First-principles data

With DFT (r2SCAN), we obtain for W solute at the Σ3 (112)[1-10] STGB in fcc Ir (solute on the most highly compressed Ir site, 0.72 nm² of boundary per solute atom) (remark: this method missed its lab check) a solute binding energy relative to a substitutional site in bulk Ir, negative if bound of 0.10 eV.